Computed values

Q: What does SevenNet-0 (machine-learned potential) give for aluminum substituting for cadmium in rhombohedral CdMgS2 in No. 166 (1 out of 7)?
A: The substitution energy E_sub is -0.70 eV.

Q: What does PBE give for germanium substituting for aluminum (site 1 of 2) in monoclinic AlGa3Sb4 in No. 6 (1 out of 4)?
A: The substitution energy E_sub is 0.90 eV.

Q: What does WC give for zinc substituting for aluminum (4-fold site) in tetragonal Al4Sr in No. 139 (1 out of 20) (remark: doubtful: it includes the strain energy of another functional's geometry)?
A: The substitution energy E_sub is -0.09 eV.

Q: What does PBE+D3(BJ) give for sulfur substituting for selenium (site 3 of 4) in orthorhombic MoSe8W3 in No. 25 (1 out of 16)?
A: The substitution energy E_sub is -0.57 eV.

Q: What does PBE+D3(BJ) give for arsenic substituting for tellurium (next to 3 Ga) in trigonal GaInSeTe in No. 156 (1 out of 8) (remark: doubtful)?
A: The substitution energy E_sub is 0.82 eV.

Q: What does AM05 give for magnesium substituting for aluminum (site 1 of 2) in trigonal Al2As3In in No. 156 (in-plane biaxial strain of -1%, (0001) orientation (pseudocubic {111}), 1-in-8 substitution) (remark: doubtful: it includes the strain energy of another functional's geometry)?
A: The substitution energy E_sub is 0.60 eV.

Task: estimate the vdW-DF-cx result for Si substituting for P in In4AsP3 in P-43m (1 in 12) (remark: doubtful: it includes the strain energy of another functional's geometry).
Answer: substitution energy E_sub 1.49 eV

Task: estimate the PBEsol result for Bi substituting for Zr in Ruddlesden-Popper Ba2ZrO4 in I4/mmm (1 in 5).
Answer: substitution energy E_sub 7.99 eV

Task: estimate the PBEsol+D3(BJ) result for lead substituting for gallium (site 3 of 5) in trigonal AlAs2Ga5P4 in No. 156 (1 out of 15) (remark: doubtful: it includes the strain energy of another functional's geometry).
Answer: substitution energy E_sub 1.58 eV

Q: What does MACE-MPA-0 (machine-learned potential) give for selenium substituting for arsenic in rhombohedral AsGa4P2Sb in No. 160 (1 out of 4)?
A: The substitution energy E_sub is -0.05 eV.

Task: estimate the PBEsol result for tantalum substituting for hafnium (site 2 of 3) in trigonal Hf5N6Ti in No. 164 (1 out of 20) (remark: doubtful: it includes the strain energy of another functional's geometry).
Answer: substitution energy E_sub 1.66 eV

Q: What does PBE+D3(BJ) give for nitrogen substituting for sulfur in CdI2-type HfS2 (+1.6% (0001) epitaxial strain, dopant fraction 1/18)?
A: The substitution energy E_sub is 1.60 eV.

Task: estimate the PET-OMat-S (machine-learned potential) result for antimony substituting for tin (site 3 of 3) in monoclinic Ge2N8SiSn3 in No. 6 (1 out of 9).
Answer: substitution energy E_sub 1.36 eV

Task: estimate the rSCAN result for oxygen substituting for nitrogen in willemite-II N4Si3 in No. 220 (1 out of 16) (remark: doubtful: it includes the strain energy of another functional's geometry).
Answer: substitution energy E_sub 1.27 eV

Q: What does r2SCAN give for tantalum substituting for molybdenum in trigonal MoSTe3W in No. 156 (1 out of 4) (remark: doubtful: it includes the strain energy of another functional's geometry)?
A: The substitution energy E_sub is -0.89 eV.

Q: What does PBE give for Zn substituting for Al (site 3 of 3) in BaSrAl8 in C2/m (1 in 24)?
A: The substitution energy E_sub is -0.20 eV.